DFT results

At the DFT-PBEsol level, Ba₄Cd₂Sb₃P [Cm] (remark: without LO-TO splitting) shows a highest optical phonon frequency at Γ of 231 1/cm. At the PET-MAD-S 1.6 (machine-learned potential) level, Al5As3Se3 [Pmm2] (remark: without LO-TO splitting) shows a highest optical phonon frequency at Γ of 419 1/cm. At the DFT-PBEsol level, AgIrCuAl₃ [P2/m] (remark: without LO-TO splitting) shows a highest optical phonon frequency at Γ of 358 1/cm. According to DFT-PBEsol, ikunolite (Bi₄S₃) (remark: without LO-TO splitting) has a highest optical phonon frequency at Γ of 235 1/cm. At the AM05 level, Ti₂Rh [I4/mmm] (remark: without LO-TO splitting) shows a highest optical phonon frequency at Γ of 348 1/cm. At the MACE-MPA-0 (machine-learned potential) level, AcLuS3 [Cmcm] (on the lattice of AcLuSe3) (remark: without LO-TO splitting) shows a highest optical phonon frequency at Γ of 273 1/cm. According to DFT-PBEsol, Au₂InGaSe₂Te₂ [C2] (remark: without LO-TO splitting) has a highest optical phonon frequency at Γ of 213 1/cm. According to r²SCAN+D3(BJ), LaF₂I [R3̄m] (remark: without LO-TO splitting) has a highest optical phonon frequency at Γ of 354 1/cm. At the r²SCAN+D3(BJ) level, Li2TeIBr5 [Cm] (+2% uniaxial strain along [100], other dimensions held) (remark: without LO-TO splitting) shows a highest optical phonon frequency at Γ of 268 1/cm. At the DFT-PBEsol level, Ti₃Sn [Pm3̄n] (remark: without LO-TO splitting) shows a highest optical phonon frequency at Γ of 315 1/cm. According to DFT-PBEsol, MgCd2S3 [P3m1] (+1.2% biaxial strain in the (0001) plane) (remark: without LO-TO splitting) has a highest optical phonon frequency at Γ of 350 1/cm. At the Stillinger-Weber (force field) level, CdZn5S4Se2 [P3m1] (+3.38% shear strain between [11-20] and [1-100]) (remark: without LO-TO splitting) shows a highest optical phonon frequency at Γ of 458 1/cm.